{"compound": "monoclinic Ga2TeSe2", "space_group": "Cm", "method": "rVV10", "ω_max(Γ) of the simulation cell [cm-1]": 268.0}
{"compound": "monoclinic K5AuIBr3", "space_group": "Cm", "method": "GGA-PBEsol", "ω_max(Γ) of the simulation cell [cm-1]": 131.6, "ΔE_mix vs. C2/m K5AuI4 and C2/m K5AuBr4 [meV per atom]": 3.393, "hole effective mass (harmonic mean over directions) [m₀]": 3.231}
{"compound": "tetragonal Ba4GeAs", "space_group": "P4/mmm", "method": "PET-MAD-S 1.6 (machine-learned potential)", "ω_max(Γ) of the simulation cell [cm-1]": 125.5}
{"compound": "monoclinic AlSbO2", "space_group": "C2/m", "method": "MACE-MPA-0 (machine-learned potential)", "ω_max(Γ) of the simulation cell [cm-1]": 542.3}
{"compound": "monoclinic AlInS3", "space_group": "Cc", "method": "r2SCAN meta-GGA", "ω_max(Γ) of the simulation cell [cm-1]": 502.1, "ΔE_mix vs. I41md In2S3 and I41md Al2S3 [meV per atom]": -4.563}
{"compound": "tetragonal MgSc3Fe2", "space_group": "P4/mmm", "method": "PET-OMat-S (machine-learned potential)", "ω_max(Γ) of the simulation cell [cm-1]": 287.9}
{"compound": "tetragonal NbIr2", "space_group": "I4_1/amd", "method": "PET-OMat-S (machine-learned potential)", "ω_max(Γ) of the simulation cell [cm-1]": 272.7}
{"compound": "Ba3SrHf2Se6S2", "space_group": "C2", "method": "r2SCAN meta-GGA", "ω_max(Γ) of the simulation cell [cm-1]": 351.9, "ΔE_mix vs. C2 Ba3SrHf2S8 and C2 Ba3SrHf2Se8 [meV per atom]": -17.24}
{"compound": "orthorhombic YAt3", "space_group": "Cmcm", "method": "PET-MAD-S 1.6+D3(BJ) (machine-learned potential)", "ω_max(Γ) of the simulation cell [cm-1]": 154.3}
{"compound": "cubic KBaBi", "space_group": "F-43m", "method": "r2SCAN+D4", "ω_max(Γ) of the simulation cell [cm-1]": 111.5}
{"compound": "Rh6AsP3", "space_group": "Fmm2", "method": "PET-MAD-S 1.6 (machine-learned potential)", "ω_max(Γ) of the simulation cell [cm-1]": 419.4}
{"compound": "trigonal Gd2O2Se", "space_group": "P-3m1", "method": "HSE06 hybrid DFT", "ω_max(Γ) of the simulation cell [cm-1]": 496.6, "highest spin magnetic moment among all atomic sites [μ_B]": 6.941}